First-principles data

r2SCAN ΔSCF on r2SCAN+rVV10 geometries gives an F atom (bonded to C of the surface; accepting an H bond from O) of reacted XeF2 (split into Xe (with no bond to the surface), F (on Si) and CH3F (with CH3 from the slab, with no bond to the surface)) on SiO2(101) (α-cristobalite, OSiMe3: 2.4 nm⁻², OH: 2.4 nm⁻²) (coverage 0.61 per nm²) (remark: its lab check passed, but had no case like this; one of several forms of this termination; other products may be lower) a core-level F 1s binding energy (from the vacuum level of the adsorbate-free surface, calibrated to one measured line) of 691.63 eV.

r2SCAN ΔSCF on r2SCAN+rVV10 geometries gives an F atom (bonded to Ta; F-Ta 1.84 Å) of intact adsorbed TaF5 on H-covered Si(100)-p(2×1) with all dimers doubly occupied (one H per dimer Si) (coverage 0.85 per nm²) (remark: its lab check passed, but had no case like this) a core-level F 1s binding energy (from the vacuum level of the adsorbate-free surface, calibrated to one measured line) of 691.46 eV.

PBEsol ΔSCF on r2SCAN+rVV10 geometries predicts that an F atom (bonded to Hf; one of 3 alike) of intact adsorbed HfF4 on amorphous Al2O3 with a surface OH density of 7.2 nm⁻² (coverage 0.90 per nm²) (remark: its lab check passed, but had no case like this; one small patch, and a learned potential made the glass; the surface is metastable, as it has a lower form; a bond of the surface opens) has a core-level F 1s binding energy (from the vacuum level of the adsorbate-free surface, calibrated to one measured line) of 689.17 eV.

r2SCAN ΔSCF on r2SCAN+rVV10 geometries predicts that an F atom (bonded to W; one of 4 alike) of intact adsorbed WF6 on O-precovered Ru(0001) (0.25 ML, hcp sites, 2×2) (coverage 0.99 per nm²) (remark: its lab check passed, but had no case like this; partly dissociated, with a bond stretched by over 18%; a bond of the surface opens) has a core-level F 1s binding energy (from the Fermi level, calibrated to one measured line) of 683.57 eV.

r2SCAN ΔSCF on r2SCAN+rVV10 geometries predicts that an F atom (bonded to B; accepting an H bond from O; one of 2 alike) of intact adsorbed BF3 on amorphous HfO2 with a surface OH density of 6.7 nm⁻² (coverage 0.84 per nm²) (remark: its lab check passed, but had no case like this; one small patch, and a learned potential made the glass; a bond of the surface opens) has a core-level F 1s binding energy (from the vacuum level of the adsorbate-free surface, calibrated to one measured line) of 690.85 eV.